With DFT (r2SCAN), we obtain for Sc2Sn3 in P-1 a formation energy of -0.48 eV per atom.

Calculations on N-Nb2O5 in C2/m with hybrid DFT (HSE06) yield a formation energy of -2.75 eV per atom. Measurements on Nb2O5 (Ta2O5 type) find a formation enthalpy of -1904 kJ/mol, or -2.819 eV/atom (298 K).

Calculations on PtS2 in R-3m with HSE06+D3 yield a formation energy of -0.40 eV per atom. Measurements on PtS2 (P-3m1) find a formation enthalpy of -108.8 kJ/mol.

Calculations on Mg2IrSn in P6_3/mmc with DFT (r2SCAN) yield a formation energy of -0.45 eV per atom.

Calculations on Zr5BN4 in C2/m with DFT (r2SCAN) yield a formation energy of -1.71 eV per atom.

With DFT (r2SCAN), we obtain for Ti6PdSn in Pm-3 a formation energy of -0.32 eV per atom.

With DFT (r2SCAN), we obtain for LaFe2AsN in Cmcm a formation energy of -0.80 eV per atom.

With DFT (r2SCAN), we obtain for CaMgSi in Pnma a formation energy of -0.51 eV per atom.

With r2SCAN+rVV10, we obtain for TbBiCl6 in Amm2 a formation energy of -1.98 eV per atom.

Calculations on Ga27As25N2 in P1 with hybrid DFT (HSE06) yield a formation energy of -0.40 eV per atom.

With DFT (r2SCAN), we obtain for PdGeSb in Pbca a formation energy of -0.29 eV per atom.

With hybrid DFT (HSE06), we obtain for AuIn3O6 in P-1 a formation energy of -1.17 eV per atom.

With r2SCANh, we obtain for CrCd4In7Sn4As16 in I-4 a formation energy of -0.28 eV per atom.

Calculations on Bi12In20TeSe47 in P1 with HSEsol yield a formation energy of -0.46 eV per atom.

With r2SCAN+rVV10, we obtain for ZnAl2Te4 in I-42m a formation energy of -0.54 eV per atom.

Calculations on NiGeO3 in C2/c with r2SCAN+U+rVV10 yield a formation energy of -1.65 eV per atom.

With r2SCAN+rVV10, we obtain for Cd24Be7PdSe32 in P-43m a formation energy of -0.70 eV per atom.

With DFT (r2SCAN), we obtain for MgAl2Ge2 in P-3m1 a formation energy of -0.13 eV per atom.

Calculations on ordered GeTe0.75Se0.25 in R3m with r2SCAN+rVV10 yield a formation energy of -0.06 eV per atom.

With DFT (r2SCAN), we obtain for He2Ba2CuScO4 in P4/mmm a formation energy of -2.02 eV per atom.

With hybrid DFT (HSE06), we obtain for CaBi2Se4 in R-3m a formation energy of -0.89 eV per atom.

With r2SCAN+rVV10, we obtain for dolomite-type SrSn(BO3)2 in R-3 a formation energy of -2.67 eV per atom.

With DFT (r2SCAN), we obtain for LiMgPtAl in F-43m a formation energy of -0.78 eV per atom.

With r2SCAN+rVV10, we obtain for TlIn7Te4Se16 in I-4 a formation energy of -0.45 eV per atom.